formula & space group & theory & remark & result \\
\hline
ordered ZnSe$_{0.8}$Te$_{0.2}$ & R3m, No. 160 & r2SCAN & - & harmonic mean of the directional hole effective masses 0.314 m_e \\
sodium strontium arsenide NaSrAs & F$\bar{4}$3m, No. 216 & r2SCAN & doubtful & harmonic mean of the directional hole effective masses 1.282 m_e \\
SrScAlTeSe$_{3}$ & Aem2, No. 39 & r²SCAN+D3(BJ)-ATM+SOC & - & harmonic mean of the directional hole effective masses 0.701 m_e \\
Na$_{6}$Ga$_{2}$As$_{3}$P & Cm, No. 8 & r2SCAN & - & harmonic mean of the directional hole effective masses 0.861 m_e \\
FrCsAgInCl$_{6}$ & F$\bar{4}$3m, No. 216 & PBEsol & doubtful & harmonic mean of the directional hole effective masses 0.626 m_e \\
Lu$_{2}$BiPO$_{6}$ & R3m, No. 160 & PBEsol & doubtful & harmonic mean of the directional hole effective masses 5.246 m_e \\
ordered Mg$_{0.5}$Hg$_{0.5}$S & Pmc2$_{1}$, No. 26 & AK13 & - & harmonic mean of the directional hole effective masses 0.920 m_e \\
BaVAsO$_{6}$ & P312, No. 149 & PBEsol & - & harmonic mean of the directional hole effective masses 1.945 m_e; Voigt–Reuss–Hill shear modulus 41.15 GPa; Young's modulus (Voigt–Reuss–Hill average) 109.5 GPa; C$_{11}$ 220.1 GPa; C$_{12}$ 116.5 GPa \\
YCuOSe & P4/nmm, No. 129 & LDA+U & - & harmonic mean of the directional hole effective masses 0.498 m_e \\
rhombohedral As1 Se2 Tl1 & #160 & r2SCAN & - & harmonic mean of the directional hole effective masses 0.683 m_e \\
ordered In$_{0.8}$Al$_{0.2}$Sb & I$\bar{4}$, No. 82 & r²SCAN+D3(BJ) & - & harmonic mean of the directional hole effective masses 0.079 m_e \\
Ge$_{3}$Si$_{4}$C$_{7}$ & R3m, No. 160 & PBEsol & - & harmonic mean of the directional hole effective masses 0.575 m_e; Voigt–Reuss–Hill shear modulus 169.5 GPa; Young's modulus (Voigt–Reuss–Hill average) 399.1 GPa; C$_{11}$ 453.3 GPa; C$_{12}$ 107.5 GPa \\